DFT results

When the (110) surface of Na4H3F [P4/mmm] (4.8 Å film) is calculated with HSE06@PBE, the ionization potential (IP) is 5.0 eV. We ran LDA on a (100) film of rubidium gallium fluoride RbGaF4 (~7 Å thick, indexed on the ordered crystal's axes, outermost F replaced by H) and found that its ionization potential (IP) is 7.4 eV. We ran rSCAN on 2H-Ge(11-20) surface (H-passivated thin film, t = 6.0 Å) and found that its ionization potential (IP) is 5.2 eV. When Al2AsBi(11-20) surface [P3m1] (10.7 Å thick) is calculated with GGA-PBE, the ionization potential (IP) is 4.6 eV. We ran PW91 on In2BAs3(100) surface [Imm2] (7.8 Å thick) and found that its ionization potential (IP) is 4.8 eV. When a sheet of α-SnO (1 monolayer) is calculated with rev-vdW-DF2, the ionization potential (IP) is 5.6 eV. As measured, SnO (P4/nmm) has an ionisation energy of 4.65 eV (film, p-type, measured in air, photoelectron spectroscopy in air). We ran AM05 on Zn5SSe2Te2(11-20) surface [R3m] (4.1 Å thick) and found that its ionization potential (IP) is 5.6 eV. When the (100) surface of Na5Cl3Br2 [C2/m] (13.6 Å film) is calculated with HSE06@PBE, the ionization potential (IP) is 7.3 eV. We ran GGA-PBEsol on the (11-20) surface of InGa2As2Sb [P3m1] (4.3 Å film) and found that its ionization potential (IP) is 5.0 eV. When the (100) surface of Zn3SSe2 [Cmc21] (17.6 Å film) is calculated with HSE06@PBE, the ionization potential (IP) is 6.5 eV. When a (10-10) film of zinc sulfide ZnS (~13 Å thick, outermost S replaced by Te) is calculated with PBE+D3(BJ), the ionization potential (IP) is 4.5 eV. We ran GGA-PBEsol on diamond cubic Si(001) surface (H-passivated thin film, t = 16.3 Å) and found that its ionization potential (IP) is 4.8 eV. When a (010)-oriented surface of gallium aluminum nitride GaAlN2 [Cm] (4.8 Å thick) is calculated with r²SCAN, the ionization potential (IP) is 5.7 eV. We ran GGA-PBE on a (001)-oriented surface of magnesium zinc oxide Mg2ZnO3 [Immm] (4.5 Å thick) and found that its ionization potential (IP) is 3.9 eV. When LiBC(11-20) surface [P63/mmc] (5.5 Å thick) is calculated with GGA-PBE, the ionization potential (IP) is 4.2 eV. We ran GGA-PBE on the (0001) surface of geikielite (MgTiO3) [R-3] (4.6 Å film) and found that its ionization potential (IP) is 4.9 eV.